First-principles data

## CuO, atomically thin sheet
WC results
density of states within about 0.4 eV of the Fermi level: 0.456 states/eV per atom

## tetragonal Sr2NaSiBr (space group P4mm)
PET-MAD-S 1.6 (machine-learned potential) results
volume: 42.9 Å³/atom